Computed values

Cu diffusion along the coincidence interface of Ru(0001) with N-terminated WC-type TaN(0001) (16:13 coincidence cell, rotation angle 13.9°, TaN strained by 2.2% and 2.2%) was studied in DFT-PBEsol (remark: the same calculation in r2SCAN missed its lab check; an idealized interface; not relaxed in its magnetic state), where its energy of the pair of substitutional Cu and a vacancy on Ru sites above the most stable state of Cu there equals 0.74 eV.